Computed values

1. amorphous InGaZnO4, Ga atom (bonded to 6 O at 1.92 to 2.22 Å), defect-free, quenched sample 6: r2SCAN with semicore states (remark: such values missed their lab check; a learned potential made the glass) ⁷¹Ga quadrupolar coupling constant C_Q 13.0 MHz